Simulation summary

- Na2LaSbTe2S2 in P2/m: PET-OMAD-S (machine-learned potential) (remark: doubtful: the cell and its end members may not have kept one structure) alloy formation enthalpy from the P2/m parent compounds Na2LaSbTe4 and Na2LaSbS4 6.775 meV atom⁻¹